DFT results

CaLaNiZn in Amm2 by DFT-r2SCAN → average QTAIM atomic volume of Ca 15.9 Å³, average QTAIM atomic volume of La 27.0 Å³, average QTAIM atomic volume of Ni 25.9 Å³, average QTAIM atomic volume of Zn 28.8 Å³
NaPb2LaI8 in P2/m by r2SCAN+rVV10 → average QTAIM atomic volume of Na 10.2 Å³, average QTAIM atomic volume of Pb 26.9 Å³, average QTAIM atomic volume of La 23.3 Å³, average QTAIM atomic volume of I 53.0 Å³
Ba3Bi2ScO9 in P-3m1 by DFT-r2SCAN → average QTAIM atomic volume of Ba 23.2 Å³, average QTAIM atomic volume of Bi 12.9 Å³, average QTAIM atomic volume of Sc 8.3 Å³, average QTAIM atomic volume of O 14.1 Å³
Ba2CdPaS5 in Cmc2_1 by r2SCAN+rVV10 → average QTAIM atomic volume of Ba 26.2 Å³, average QTAIM atomic volume of Cd 19.3 Å³, average QTAIM atomic volume of Pa 20.5 Å³, average QTAIM atomic volume of S 29.9 Å³
C18H10Br2N2O2S in C2/c by r2SCAN+rVV10 → average QTAIM atomic volume of C 10.1 Å³, average QTAIM atomic volume of H 6.3 Å³, average QTAIM atomic volume of O 16.3 Å³, average QTAIM atomic volume of N 16.6 Å³, average QTAIM atomic volume of S 6.9 Å³, average QTAIM atomic volume of Br 35.5 Å³
AgBa2In4Pt3 in P-4m2 by DFT-r2SCAN → average QTAIM atomic volume of Ba 26.5 Å³, average QTAIM atomic volume of Pt 29.5 Å³, average QTAIM atomic volume of Ag 23.2 Å³, average QTAIM atomic volume of In 21.4 Å³
LaRh3Sn2 in Imma by DFT-r2SCAN → average QTAIM atomic volume of La 22.9 Å³, average QTAIM atomic volume of Rh 20.7 Å³, average QTAIM atomic volume of Sn 18.0 Å³
MoRh2Ti3 in P4/mmm by DFT-r2SCAN → average QTAIM atomic volume of Ti 9.8 Å³, average QTAIM atomic volume of Mo 19.9 Å³, average QTAIM atomic volume of Rh 20.4 Å³
AmF6Na3 in P2_1/c by DFT-r2SCAN → average QTAIM atomic volume of Na 8.5 Å³, average QTAIM atomic volume of Am 18.5 Å³, average QTAIM atomic volume of F 17.1 Å³
Cu2NiSe4 in P-1 by DFT-r2SCAN → average QTAIM atomic volume of Cu 12.3 Å³, average QTAIM atomic volume of Ni 11.1 Å³, average QTAIM atomic volume of Se 22.5 Å³
Ag2CeSe3 in P2_1/m by r2SCAN+rVV10 → average QTAIM atomic volume of Ag 20.0 Å³, average QTAIM atomic volume of Ce 19.5 Å³, average QTAIM atomic volume of Se 28.0 Å³
B6IrMg2 in Pbam by DFT-r2SCAN → average QTAIM atomic volume of Mg 5.0 Å³, average QTAIM atomic volume of Ir 17.1 Å³, average QTAIM atomic volume of B 9.6 Å³
As2Co2La in I4/mmm by DFT-r2SCAN → average QTAIM atomic volume of La 21.1 Å³, average QTAIM atomic volume of Co 12.7 Å³, average QTAIM atomic volume of As 19.9 Å³
Bi2CrHf3Zr3 in P-62m by DFT-r2SCAN → average QTAIM atomic volume of Hf 19.5 Å³, average QTAIM atomic volume of Zr 18.5 Å³, average QTAIM atomic volume of Cr 22.4 Å³, average QTAIM atomic volume of Bi 32.6 Å³
Tl3SbO7 in Cmcm by DFT-r2SCAN → average QTAIM atomic volume of Tl 15.8 Å³, average QTAIM atomic volume of Sb 8.9 Å³, average QTAIM atomic volume of O 12.8 Å³
Au3Cu2Zn2 in C2/m by DFT-r2SCAN → average QTAIM atomic volume of Cu 11.9 Å³, average QTAIM atomic volume of Au 19.7 Å³, average QTAIM atomic volume of Zn 12.2 Å³